optB88-vdW predicts that a two-dimensional crystal of Mg<sub>2</sub>SeI<sub>2</sub> (space group R-3m) (1L) has a conduction band minimum below the vacuum level of 3.48 eV.

DFT (r2SCAN) gives the (10-10) surface of Ga6P5As (space group P31m) (17.4 Å film) a conduction band minimum below the vacuum level of 3.81 eV.

DFT (PBEsol) predicts that AgTlS(0 1 0) (space group Pnma) (t<sub>film</sub> = 6.5 Å) has a conduction band minimum below the vacuum level of 4.02 eV.

hybrid DFT (HSE06) gives the (10-10) surface of BaTlSb (space group P63mc) (12.6 Å film) a conduction band minimum below the vacuum level of 2.74 eV.

r2SCAN+rVV10 gives a sheet of SrThBr6 (space group Pmma) (2 layers) a conduction band minimum below the vacuum level of 4.12 eV.

r2SCAN+D3(BJ)-ATM predicts that a sheet of ZrTiI4 has a conduction band minimum below the vacuum level of 3.98 eV.

DFT (PBEsol) predicts that Ti<sub>2</sub>RuNiSb<sub>2</sub>(1 1 0) (space group I-42d) (t<sub>film</sub> = 10.6 Å) has a conduction band minimum below the vacuum level of 4.15 eV.

DFT (PBEsol) gives Tl<sub>5</sub>BiSe<sub>4</sub>(1 0 0) (space group C2/m) (t<sub>film</sub> = 8.4 Å) a conduction band minimum below the vacuum level of 3.91 eV.

hybrid DFT (HSE06) predicts that the (100) surface of AgInS2 (space group Pmn21) (4.1 Å film) has a conduction band minimum below the vacuum level of 3.58 eV.

r2SCAN+D4 predicts that a sheet of Sb2Te3 (space group P-3m1) (3 layers) has a conduction band minimum below the vacuum level of 4.23 eV.

DFT (PBEsol) gives a (010) surface slab of Rb<sub>2</sub>NiS<sub>2</sub> (ca. 11 Å thick, in the ordered crystal's own setting, outermost S sites occupied by O) a conduction band minimum below the vacuum level of 2.22 eV.

HISS predicts that CdHg<sub>2</sub>Se<sub>3</sub>(0 1 0) (space group Cc) (t<sub>film</sub> = 13.0 Å) has a conduction band minimum below the vacuum level of 4.67 eV.

DFT-LDA gives CsLi<sub>2</sub>BiBr<sub>6</sub>(11-20) (space group R-3) (t<sub>film</sub> = 10.4 Å) a conduction band minimum below the vacuum level of 4.07 eV.

hybrid DFT (HSE06) gives Li<sub>2</sub>CaI<sub>4</sub>(1 1 0) (space group C2/m) (t<sub>film</sub> = 4.3 Å) a conduction band minimum below the vacuum level of 2.34 eV.

hybrid DFT (HSE06) gives La<sub>2</sub>CoNiO<sub>6</sub>(11-20) (space group R-3) (t<sub>film</sub> = 5.4 Å) (remark: doubtful) a conduction band minimum below the vacuum level of 5.56 eV.

HSEsol gives a two-dimensional crystal of ordered Hf<sub>0.75</sub>Ti<sub>0.25</sub>S<sub>0.5</sub>Se<sub>1.5</sub> (space group C2) (thickness of 2 layers) a conduction band minimum below the vacuum level of 5.25 eV.